Ni5Rh4 in I4/mmm, (301) surface
functional: r2SCAN meta-GGA
surface energy σ: 2.01 J/m²

Cr₃AlC₂ in P6₃/mmc, (101̄0) face
functional: r2SCAN meta-GGA
ΔE_ads of undissociated H₂O at the r²SCAN level: -0.65 eV

Pr₂Mn₄Co₁₃ in R3m, nonmagnetic calculation
functional: r2SCAN meta-GGA
formation energy: 0.41 eV per atom

Cu₁₆Hg₇RuSi₈Te₂₄S₈ in Cm
functional: r2SCAN+rVV10
formation energy: -0.17 eV per atom

ordered Mg₀.₈Zn₀.₂O in I4/m
functional: derived from HSE06, and from the study of doping limits (r2SCAN, against HSE06's band edges)
energy difference between the n-type and p-type doping limits: 3.71 eV

NbNiB2 in Pnma, (101) surface, no spin
functional: r2SCAN meta-GGA
workfunction: 4.42 eV

ZrAl₈C₇ in R3̄m, (101̄4) face
functional: r2SCAN meta-GGA
ΔE_ads of undissociated H₂ at the r²SCAN level: -0.10 eV

Ba₅Bi₂O₂ in C2/m
functional: r2SCAN+rVV10
total magnetic moment per atom: 0.00 Bohr magnetons per atom

RuCd₈Ge₇P₁₆ in I4̄
functional: r2SCANh
V/N: 22.2 A^3/atom

SrEu₇Er₈Te₁₆ in R3̄m
functional: r2SCAN+rVV10
remark: 4f moments left out; the magnetic order is undecided
highest magnetic moment on any atom: 6.90 Bohr magnetons
μ_0M_s: 0.08 T
Fermi-level spin polarization magnitude: 0.00 %
FM stabilisation energy against the most favourable competing order: -1 meV per magnetic atom

BeHfTe in Cmcm
functional: HSE06 with spin-orbit coupling
calculated bandgap: 0.00 eV

Mg2GeSiN4 in Pc
functional: HSE06 hybrid DFT
total magnetic moment per atom: 0.00 Bohr magnetons per atom

LaScPd₂Ge₂ in P3̄m1, (0001) face
functional: r2SCAN meta-GGA
workfunction: 1.84 eV

monoclinic lithium metavanadate
functional: r2SCAN+rVV10
total magnetic moment per atom: 0.00 Bohr magnetons per atom

Nb₂W₃Mo₂ in R3̄m
functional: r2SCAN meta-GGA
rigidity modulus: 116 GPa
Young modulus: 303 GPa

La₈V₇WO₃₂ in P1
functional: DFT (PBEsol)
bulk modulus K: 109 GPa